gaseous PO2H (name: hydridodioxophosphorus) was studied in binary-encounter-Bethe (BEB) theory on G0W0 levels//ωB97X-D3(BJ) (remark: not checked against measurements), where its total electron impact ionisation cross-section at 200 eV equals 5.07 Å², its total electron impact ionisation cross-section at 500 eV equals 3.12 Å² and its total electron impact ionisation cross-section at 1000 eV equals 1.93 Å².